Computed values

## Li2BC (R3m)
r²SCAN+rVV10 results
lowest principal plasma energy: 2.74 eV
integrated solar absorptance A_sol of an optically flat surface: 39 %
localised surface plasmon Q factor (−ε1/ε2) for 633 nm light: 5.24
R at 633 nm: 66 %

## CaN2 (No. 71)
DFT (r2SCAN) results
largest site-resolved magnetic moment: 0.30 μ_B
magnetic polarization J: 0.00 T
abs(P(EF)): 0.0 %
energy of the lowest non-ferromagnetic order relative to the ferromagnetic state: -47 meV per magnetic atom

## SrHg4 (No. 74)
DFT (r2SCAN) results
theoretical density: 11.00 g cm⁻³
decomposition energy ΔEd (compound minus competing phases): 2 meV atom⁻¹
atomization energy per atom: 1.11 eV/atom
density of states at the Fermi level: 0.43 per eV per atom

## Lu2Te3 (No. 70)
r²SCAN+rVV10 results
V/N: 32.5 Å³ per atom

## LiCo2CrO4 (Cmmm)
r²SCAN+U results
V/N: 9.3 Å³ per atom

## MoIr (No. 123)
isotropic Eliashberg theory in r²SCAN results
r2SCAN superconducting transition temperature from isotropic Eliashberg theory: 0.3 K
experiment: MoIr (P63/mmc): superconducting temperature 1.85 K (atomically disordered)

## BaRh2Ge4S6 (No. 61)
DFT (r2SCAN) results
total magnetic moment per atom: 0.00 μB per atom

## TlBiS2 (P63/mmc)
DFT (r2SCAN) results
electron effective mass: 0.22 m0

## LiSi7S (No. 164)
r²SCAN+rVV10 results
smallest principal effective mass of holes: 0.34 m0
effective hole mass mh* along the direction of largest mass: 1.26 m0
hole density-of-states effective mass: 0.95 m0
splitting between the top two valence bands at the VBM: 0.00 eV
minimum energy spacing between the highest and second-highest valence bands near the band edge: 0.00 eV
magnitude of the exchange splitting of the valence band edge: 0.00 eV

## Mg2PdAg (Fm-3m), wavelength: 633, thickness: 10
DFT (PBEsol) results
b* component in CIE L*a*b* color space: -1
CIELAB chroma: 16
integrated solar absorptance A_sol of an optically flat surface: 19 %
visible light transmission (VLT) at 10 nm film thickness: 47 %
hyperbolic bandwidth: 0.00 eV
reflectance difference between polarizations at 633 nm: 0 points

## double perovskite Ba2CdTeO6
r²SCAN+rVV10 results
electron density-of-states effective mass: 0.26 m0
effective electron mass mn* in the direction of lowest mass: 0.27 m0
largest principal value of the conduction-band effective mass tensor: 0.27 m0
splitting between the lowest and next conduction bands at the conduction band minimum: 3.51 eV
hole density-of-states effective mass: 7.61 m0
smallest principal effective mass of holes: 2.46 m0

## RbKO (F-43m)
DFT (PBEsol) results
formation energy per atom: -1.00 eV/atom